BeFeLaB in Pc, no. 7, NSP calculation by r²SCAN+rVV10 => density 6.24 g/cm³, cohesive energy 4.82 eV/atom, states at Fermi level 0.628 per eV per atom